Computed values

Within r²SCAN+D4, the (100) surface plane of CdZn2O3 (I-4m2) (8.3 Å film) is found to have a CBM depth below vacuum of 4.77 eV. The (100) surface plane of CsAsF4 (C2) (7.6 Å film) was studied in PBEsol, where its CBM depth below vacuum equals 2.15 eV. Within PBEsol, a (100) slab of CsVS3 (about 10 Å thick (on the ordered crystal's own axes)) is found to have a CBM depth below vacuum of 4.09 eV. Within r²SCAN+SOC, a nanosheet of Hf3TiS8 (R-3m) (3 layers) is found to have a CBM depth below vacuum of 5.59 eV. Within PBEsol, the (010) surface plane of ScIn2GaN4 (C2/m) (6.4 Å film) is found to have a CBM depth below vacuum of 4.42 eV. The (100) surface of NaAg2Cl3 (I4/mmm) (7.8 Å film) was studied in r²SCAN, where its CBM depth below vacuum equals 3.42 eV. A (010) film of NaGaO2 (about 7 Å thick) was studied in WC, where its CBM depth below vacuum equals 3.22 eV. A nanosheet of Pt3Sn2SeS9 (Cm) (2 layers) was studied in optB88-vdW (remark: doubtful), where its CBM depth below vacuum equals 4.90 eV. Within r²SCAN, the (10-10) surface plane of PbSe (P63/mmc) (7.3 Å film) is found to have a CBM depth below vacuum of 4.09 eV. As measured, PbSe (Fm-3m) has an electron affinity of 4.2 eV. Within r²SCAN+SOC, the (110) surface plane of Ba4PoI4 (C2/m) (9.2 Å film) is found to have a CBM depth below vacuum of 2.39 eV. Within PBEsol, the (100) surface of Rb2PdH4 (P42/mnm) (14.5 Å film) is found to have a CBM depth below vacuum of 1.57 eV. Within BEEF-vdW, the (100) surface plane of K2NaNbO4 (I-4) (14.3 Å film) is found to have a CBM depth below vacuum of 2.83 eV. The neutral selenium vacancy (Vac_{Se}) (next to 1 V and 2 W) in a sheet of WMoVSe6 (27-atom cell) was studied in HSEsol (remark: doubtful: the step to a band edge, which was taken from another method's bands, may not hold here), where its CBM depth below vacuum equals 4.85 eV. The (11-20) surface plane of InAl4P4As (R3m) (5.9 Å film) was studied in r²SCAN, where its CBM depth below vacuum equals 4.90 eV. The (010) surface plane of RbVO3 (Pbcm) (22.6 Å film) was studied in BLYP, where its CBM depth below vacuum equals 2.95 eV. The (10-10) surface plane of Na3Ba3AsSb2 (P-62m) (7.2 Å film) was studied in r²SCAN, where its CBM depth below vacuum equals 2.34 eV.